Relaxed structures from a DFT study of a Si vacancy near the interface of HfO2/SiO2 on Si(110)

They can include metastable forms and reference structures, such as a clean host or a free molecule. Learned potentials proposed many of the starting structures, and made any amorphous part.

A periodic cell (H8Hf68O260Si243, charge +1, net moment 1 μB), relaxed in HSE06:
579
Lattice="10.8885 11.549 0 -10.8885 11.549 0 -0.6497 0.8591 35.8661" pbc="T T T"
Si 2.405 5.865 0.16
Si -2.879 6.01 0.242
Si -4.192 7.98 0.243
Si -8.348 9.854 0.25
Si 2.541 9.863 0.246
Si 2.392 17.398 0.175
Si 1.176 7.915 0.323
Si 6.719 7.968 0.254
Si -2.992 10.033 0.337
Si 7.901 10.034 0.319
Si 6.761 15.513 0.322
Si -2.872 17.534 0.3
Si 1.17 19.45 0.319
Si -4.131 15.503 0.36
Si 1.118 3.943 0.487
Si -4.391 11.923 0.523
Si 6.5 11.925 0.516
Si -2.787 13.593 0.527
Si 8.104 13.597 0.473
Si -8.302 13.68 0.452
Si 2.581 13.683 0.467
Si 1.103 15.487 0.543
Si -9.656 11.77 0.551
Si 1.23 11.773 0.561
Si 3.934 5.97 2.064
Si 3.92 17.514 2.07
Si -1.556 5.985 2.231
Si -5.594 7.91 2.163
Si 5.312 7.911 2.174
Si -7.011 9.799 2.222
Si 3.892 9.8 2.213
Si 5.35 15.624 2.243
Si -1.558 21.406 2.248
Si -0.17 7.919 2.276
Si -1.561 9.852 2.261
Si -5.544 15.615 2.272
Si -1.556 17.527 2.285
Si -0.175 19.466 2.28
Si -0.119 0.171 2.443
Si -1.441 2.099 2.357
Si -0.196 4.063 2.375
Si -0.127 11.718 2.448
Si -5.715 11.751 2.393
Si 5.179 11.756 2.392
Si -1.453 13.645 2.424
Si -6.96 13.723 2.362
Si 3.934 13.73 2.366
Si -0.201 15.604 2.447
Si 2.599 5.999 4.083
Si -4.277 7.899 4.13
Si 2.58 17.54 4.093
Si 1.214 4.1 4.217
Si -2.882 6.008 4.165
Si 1.192 7.896 4.192
Si 6.625 7.903 4.15
Si -8.33 9.796 4.191
Si -2.896 9.808 4.196
Si 2.568 9.797 4.184
Si 7.994 9.818 4.184
Si -4.25 11.731 4.228
Si 6.64 11.741 4.224
Si -8.351 13.709 4.242
Si 7.979 13.676 4.173
Si -4.231 15.62 4.219
Si 6.66 15.631 4.185
Si -2.887 17.546 4.21
Si 1.18 19.443 4.202
Si -9.643 11.736 4.301
Si 1.248 11.736 4.295
Si -2.911 13.667 4.253
Si 2.539 13.709 4.252
Si 1.203 15.639 4.299
Si -1.517 2.141 6.061
Si -0.164 4.083 6.098
Si -1.522 6.006 6.085
Si 3.935 5.997 6.057
Si -5.62 7.898 6.059
Si -0.133 7.909 6.135
Si 5.291 7.908 6.083
Si -6.962 9.818 6.112
Si -1.527 9.813 6.125
Si 3.935 9.821 6.112
Si -5.61 11.746 6.129
Si -0.168 11.743 6.148
Si 5.273 11.752 6.128
Si -6.95 13.682 6.124
Si 3.931 13.691 6.136
Si -5.606 15.615 6.121
Si 5.275 15.622 6.083
Si -1.534 17.536 6.132
Si 3.903 17.536 6.061
Si -0.164 19.449 6.138
Si -1.536 21.366 6.118
Si 10.711 11.749 6.15
Si -1.527 13.676 6.169
Si -0.173 15.614 6.208
Si 7.981 13.683 7.942
Si 1.26 4.081 7.955
Si -2.91 6.001 7.974
Si 2.605 5.999 8.015
Si -4.289 7.903 7.979
Si 1.254 7.936 8.046
Si 6.607 7.892 8.03
Si -8.318 9.834 8.049
Si -2.911 9.812 8.042
Si 7.972 9.813 8.037
Si -4.258 11.747 8.047
Si -9.67 11.752 8.03
Si 1.223 11.752 8.019
Si 6.632 11.758 8.039
Si -8.311 13.681 8.032
Si 6.631 15.614 7.994
Si -2.908 17.532 8.03
Si 2.552 17.526 8.023
Si 1.214 19.465 8.044
Si 2.617 9.858 8.072
Si -2.896 13.678 8.094
Si 2.571 13.681 8.055
Si -4.259 15.6 8.051
Si 1.202 15.601 8.126
Si -1.456 2.166 9.755
Si -0.136 4.098 9.791
Si -1.471 6.017 9.814
Si -5.666 7.901 9.889
Si -0.134 7.934 9.935
Si -0.194 11.734 9.859
Si 5.257 15.604 9.907
Si -1.482 17.543 9.89
Si -1.518 21.371 9.934
Si -0.185 23.296 9.9
Si 3.895 5.926 10.019
Si 5.23 7.894 9.951
Si -7.002 9.836 10.014
Si -1.543 9.826 9.962
Si -5.619 11.743 9.961
Si 5.356 11.818 10.02
Si -6.99 13.665 9.981
Si -1.498 13.67 10.004
Si 3.892 13.689 10.001
Si -5.596 15.574 9.989
Si 3.89 17.501 9.967
Si -0.14 19.457 9.968
Si 3.954 9.875 10.056
Si -0.17 15.614 10.058
Si -2.822 6.07 11.689
Si -4.201 7.923 11.689
Si 8.278 13.912 11.733
Si 6.8 15.681 11.659
Si 0.986 3.983 11.823
Si 6.66 7.896 11.812
Si 7.968 9.909 11.829
Si -9.747 11.696 11.798
Si 1.11 11.72 11.751
Si -8.523 13.673 11.797
Si 2.379 13.697 11.841
Si -4.062 15.574 11.796
Si -2.837 17.557 11.759
Si 1.221 7.855 11.862
Si -2.872 9.841 11.924
Si -4.244 11.783 11.858
Si 6.83 11.995 11.906
Si 1.28 19.382 11.86
Si 2.485 5.906 11.954
Si -8.364 9.82 11.998
Si 2.514 9.846 11.965
Si -2.795 13.611 11.97
Si 2.57 17.452 11.952
Si 1.04 15.595 12.099
Si -0.98 3.484 13.118
Si -5.543 15.671 13.523
Si 5.409 15.659 13.476
Si -1.599 5.736 13.639
Si -5.477 7.984 13.608
Si -5.774 12.004 13.61
Si 5.241 12.055 13.598
Si -7.087 13.922 13.561
Si 3.866 13.916 13.568
Si 5.319 8.049 13.715
Si -6.754 9.895 13.748
Si 4.111 10.013 13.714
Si -0.152 11.594 13.695
Si -1.644 17.423 13.744
Si -1.66 20.745 13.662
Si 4.014 6.006 13.793
Si -0.121 7.626 13.758
Si -1.438 9.559 13.832
Si 4.1 17.549 13.758
Si -0.028 19.136 13.757
Si -1.673 13.365 14.088
Si -0.43 15.448 14.113
O 1.183 11.736 14.698
H -2.54 5.795 14.793
O -4.47 8.264 14.868
H -5.075 12.313 14.861
H 5.861 12.267 14.913
H -2.583 17.713 14.864
O 0.458 1.214 14.995
O 6.242 8.443 15.027
Si -0.765 2.311 15.088
O 3.33 14.348 15.096
O -7.648 14.359 15.077
O 5.674 15.508 15.144
O 0.777 7.729 15.16
O -5.299 15.512 15.188
O -2.201 20.68 15.169
O 3.47 5.481 15.287
O -2.14 9.263 15.301
O 3.556 17.032 15.256
O 0.662 19.257 15.254
O -6.937 9.547 15.365
O 3.92 9.959 15.359
O -2.655 12.993 15.378
O 0.232 15.759 15.611
O 0.394 21.818 15.645
O 8.768 13.143 15.719
Si -6.826 15.578 15.834
Si 4.158 15.591 15.816
O -0.153 3.574 15.945
Si -3.65 9.191 15.897
Si 7.245 9.31 15.944
O -4.059 10.763 16.012
O 7.133 10.933 15.979
Si -9.855 11.707 16.061
O -8.26 11.5 16.246
Si 1.165 11.464 16.281
O 0.375 10.061 16.45
Si 0.715 20.405 16.387
Si 0.938 8.541 16.54
Si -3.289 12.082 16.591
Si -7.587 10.084 16.723
Si 7.864 12.192 16.73
Si 3.435 9.949 16.878
O 2.484 8.638 17.014
O 2.587 11.321 17.017
O 0.427 12.677 16.986
O 2.151 20.546 17.096
Si -0.097 16.066 17.155
O -3.841 8.504 17.328
O -1.413 17.003 17.341
Si -0.381 4.144 17.419
O -1.677 5.101 17.446
O 7.16 8.668 17.393
O -6.896 15.419 17.415
O 4.097 15.473 17.404
O -10.347 12.132 17.518
O -4.362 12.909 17.502
O -2.121 11.57 17.587
O 6.716 12.989 17.573
O -0.316 20.173 17.595
O 0.093 7.867 17.708
O 8.868 11.537 17.794
O 1.142 16.809 17.884
O -6.649 10.166 18.035
O -0.453 14.748 18.011
O 0.839 4.98 18.055
O 4.502 9.944 18.096
O -0.628 2.818 18.301
Si 0.466 13.483 18.366
O -3.805 17.528 18.55
Si 0.461 1.698 18.651
O -3.922 5.896 18.69
Si -2.222 17.364 18.675
Si -2.34 5.725 18.752
O -1.93 7.312 19.037
O 1.917 13.88 18.971
Si -4.366 13.338 19.077
O -8.971 13.764 19.112
O -1.862 18.933 19.125
Si -0.428 19.732 19.134
Si -0.403 7.904 19.224
Hf -4.083 7.963 19.177
Si 6.564 13.36 19.164
Hf -4.042 19.51 19.196
O -3.638 14.748 19.252
Hf 3.649 15.285 19.321
Hf -1.729 11.088 19.442
O 7.341 14.726 19.436
Hf -7.235 15.202 19.35
Si 1.304 17.243 19.461
Si 1.132 5.358 19.628
O 4.769 7.915 19.648
O -6.151 8.059 19.617
Si -6.718 9.642 19.595
O -0.105 12.557 19.6
O 0.728 18.753 19.632
Si 4.217 9.49 19.652
Hf 9.112 11.125 19.673
O 5.025 13.631 19.716
O 2.718 5.43 19.765
O -3.141 9.614 19.839
O -5.861 13.559 19.758
O 2.881 17.196 19.754
O -0.49 9.36 19.929
O -3.537 12.201 19.929
O -0.105 0.937 19.978
O 0.477 6.807 20.016
O 7.705 9.607 19.993
O -1.947 16.567 20.049
O 2.721 9.796 20.112
O 7.243 12.156 20.062
O -0.533 21.016 20.112
O -1.941 5.044 20.164
O -8.162 9.907 20.229
O 0.543 16.216 20.419
O -5.89 16.376 20.428
O -5.605 10.307 20.547
O 4.982 16.325 20.538
O 0.5 4.208 20.569
Hf -3.918 16.098 20.67
Hf -3.937 4.568 20.794
O 5.214 10.108 20.765
O -4.249 6.763 21.019
Hf 1.618 12.969 21.034
O -4.192 18.274 20.989
O 2.975 14.496 21.084
Hf -9.263 13.027 21.233
O -7.839 14.482 21.176
Hf 4.497 6.654 21.43
Hf 4.446 18.232 21.393
Hf -3.95 10.806 21.536
O -1.819 11.275 21.478
Hf 6.876 10.716 21.703
O 8.974 11.252 21.691
O 3.188 12.021 21.762
O 0.73 11.175 21.948
Hf -0.803 16.386 21.91
Hf -0.843 4.645 21.992
O 3.075 7.959 21.998
O -7.715 12.037 21.972
Hf -6.271 13.627 22.04
Hf 4.568 13.672 21.967
O -4.503 14.622 22.02
O 3.051 19.526 22.032
O -1.372 7.476 22.12
Hf 2.483 9.988 22.13
O 6.367 14.616 22.108
O -1.334 18.858 22.114
Hf -0.897 9.446 22.224
Hf -8.427 10.003 22.234
O -10.167 11.197 22.155
Hf -0.918 20.922 22.331
O -2.87 16.564 22.5
O -2.858 5.058 22.566
O -3.134 9.24 22.552
O -5.201 11.963 22.639
O 5.64 12.036 22.647
O -1.382 14.548 22.669
O -3.066 20.681 22.658
O -1.481 2.872 22.785
O 3.403 5.575 22.78
Hf -3.186 7.162 22.822
O 1.034 13.67 22.783
O 3.43 17.147 22.794
Hf -3.184 18.621 22.837
O 0.993 2.197 22.937
O 0.945 8.781 22.947
O 0.498 5.56 22.995
O 0.578 17.07 23.037
O 0.922 20.293 23.01
O -5.308 7.418 23.115
O 5.593 7.403 23.087
Hf -0.767 12.472 23.199
Hf 10.13 12.41 23.336
Hf 1.774 6.974 23.447
Hf 1.8 18.514 23.499
Hf -3.278 14.539 23.703
O 3.744 14.454 23.698
O -7.084 9.991 23.81
O 3.768 10.016 23.758
O -2.655 12.631 23.762
O -7.122 14.445 23.759
Hf 7.543 14.428 23.81
O -1.133 10.526 23.869
O 8.223 12.505 23.997
O -1.097 22.012 23.976
O -4.907 16.265 24.434
O 5.976 16.214 24.498
Hf -6.875 16.39 24.531
Hf 4.017 16.401 24.545
Hf 4.87 8.495 24.631
O 6.269 10.139 24.599
Hf -5.873 11.662 24.606
Hf 4.926 11.685 24.583
Hf -5.986 8.479 24.669
O -4.575 10.092 24.68
Hf 1.884 13.867 24.713
O -2.585 6.765 24.772
O 3.332 7.109 24.817
O -4.828 13.431 24.769
Hf -8.946 13.827 24.808
O -2.534 18.218 24.757
O 6.024 13.412 24.857
O 3.357 18.639 24.863
O 0.156 12.742 24.986
O -10.656 12.666 25.079
O 3.09 12.349 25.238
O 2.094 4.27 25.286
O -7.705 12.303 25.304
O 2.104 15.836 25.281
O 0.691 6.778 25.367
Hf -2.595 10.457 25.444
O 0.705 18.359 25.39
Hf 8.261 10.547 25.466
O -2.932 15.082 25.631
O -2.951 3.505 25.693
Hf -3.74 5.439 26.049
O -5.024 7.07 26.045
O -1.109 9.202 25.991
Hf -3.745 16.991 26.024
O -5.022 18.646 25.989
O -1.278 20.699 26.044
Hf -1.077 7.315 26.118
Hf -1.09 18.841 26.147
O -2.034 12.009 26.432
O 8.941 11.996 26.537
O 3.904 5.407 26.649
O 4.477 9.216 26.581
O 5.168 11.786 26.636
O -6.353 9.234 26.65
O -5.54 11.799 26.661
Hf -4.418 13.878 26.719
O 3.897 16.962 26.688
Hf 1.761 5.657 26.819
Hf 6.423 13.895 26.79
Hf 1.758 17.231 26.831
O -9.246 13.587 26.933
O 1.572 13.609 26.871
Hf -0.12 12.077 27.019
O -3.473 9.747 27.11
O 7.307 9.908 27.117
Hf -10.952 12.061 27.109
O -6.46 14.093 27.203
O 4.4 14.112 27.242
O -2.279 6.111 27.327
O -9.123 10.819 27.417
O 1.707 10.849 27.354
Hf -7.592 12.329 27.445
Hf 3.211 12.363 27.411
O -4.653 15.81 27.391
O -2.32 17.681 27.353
Hf -6.421 7.341 27.509
Hf 4.451 7.324 27.456
O 6.234 15.819 27.458
O 0.167 4.661 27.602
O 2.439 7.534 27.604
O 0.132 16.226 27.573
O 2.458 19.091 27.631
Hf 5.644 10.218 27.929
O -0.128 7.414 27.985
Hf -5.108 10.187 27.956
O -0.111 18.946 28.005
Hf 1.107 9.043 28.251
Hf 1.133 20.578 28.303
Hf -6.458 15.715 28.427
Hf 4.379 15.746 28.447
O -0.388 1.764 28.531
O 2.491 4.545 28.483
O -0.512 10.457 28.468
O 6.826 13.059 28.503
O -4.046 13.267 28.533
O -0.453 13.303 28.454
O 2.438 16.104 28.495
O -0.474 21.992 28.517
Hf 1.074 3.044 28.746
Hf 1.009 14.595 28.69
O 5.296 8.504 28.931
Hf -1.1 5.675 28.995
O -5.518 8.499 28.987
O -6.543 11.431 29.036
O 4.232 11.437 29.02
Hf -1.128 17.218 29.001
O -5.962 17.603 29.02
O 4.888 17.614 29.076
O -8.218 13.366 29.294
O 2.602 13.389 29.265
O -2.87 11.315 29.602
O -2.621 4.634 29.743
Si -1.414 10.641 29.81
O 8.101 11.275 29.773
O -2.643 16.169 29.756
Si -1.314 22.196 29.899
Si -3.563 12.737 29.961
Si 7.311 12.667 29.985
O 1.733 8.968 30.058
O 0.177 15.873 30.14
O 1.78 20.507 30.097
O 0.211 4.357 30.156
O -1.765 9.179 30.295
O -6.183 14.844 30.327
O 4.678 14.838 30.329
O -1.545 20.732 30.44
O -1.147 6.769 30.645
Hf 5.364 7.227 30.624
Hf -6.75 12.682 30.615
Hf 4.081 12.694 30.592
O -2.518 13.74 30.648
O 8.3 13.751 30.626
Hf -5.532 7.215 30.687
O -1.171 18.279 30.666
O -0.523 11.47 30.867
O 6.006 12.429 30.898
O -4.826 12.473 30.923
O -0.37 23.051 30.886
O -3.663 19.173 30.974
Si -2.724 3.747 31.077
O -3.668 7.515 31.106
Si -2.705 15.286 31.096
Si -2.113 7.915 31.209
Si -2.1 19.457 31.226
O -6.885 8.398 31.44
O 3.984 8.387 31.364
Si 2.393 8.486 31.473
Si 2.409 20.038 31.525
O 0.414 13.845 31.644
O 0.456 2.336 31.659
Si 0.054 3.911 31.722
Si 0.053 15.431 31.712
Si -5.676 15.596 31.722
Si 5.185 15.588 31.727
O -6.017 17.146 31.707
O 4.809 17.13 31.736
O 1.788 7.041 31.884
O -4.085 15.431 31.909
O 6.782 15.464 31.886
O 1.8 18.592 31.922
O -1.501 4.073 32.115
O -7.556 11.759 32.147
O 3.268 11.783 32.122
Si -0.25 12.43 32.119
Si -11.057 12.46 32.148
O -1.49 15.63 32.133
O 1.093 4.678 32.686
O -1.855 8.387 32.735
O 1.996 9.502 32.65
O 1.113 16.198 32.657
O 1.983 21.071 32.679
O 4.422 14.632 32.817
O -6.456 14.658 32.818
O -1.96 19.822 32.794
O 9.316 12.646 32.921
O -1.621 12.656 32.937
Si 2.26 11.018 33.126
O 0.83 11.754 33.092
Si 1.289 6.221 33.17
Si -8.579 11.026 33.158
O -9.978 11.826 33.152
Si 1.293 17.733 33.179
O -0.171 6.658 33.672
O -0.173 18.159 33.672
Si -1.304 7.715 34.072
Si -1.314 19.193 34.105
Si -6.525 14.608 34.444
Si 4.345 14.6 34.443
O 2.284 6.446 34.453
Si -1.928 12.697 34.51
Si 8.957 12.694 34.485
O 2.273 17.948 34.475
O -8.115 10.916 34.719
O 2.727 10.936 34.689
O -2.485 6.922 34.84
H -5.739 8.824 34.916
H 5.163 8.791 34.934
O -2.713 11.33 34.905
O 8.167 11.328 34.876
O -2.74 14.038 34.938
O 8.124 14.034 34.873
O -8.068 14.61 34.92
O 2.805 14.618 34.928
O 5.11 15.951 34.934
O -2.443 18.387 34.93
O -0.639 8.85 35.012
O -5.843 13.243 35.001
O 5.021 13.235 35.007
O -5.771 15.956 34.958
O -0.641 20.362 35.002
H -0.454 4.625 35.2
O -0.508 12.795 35.232
O -0.539 1.256 35.255
H -0.492 16.167 35.275
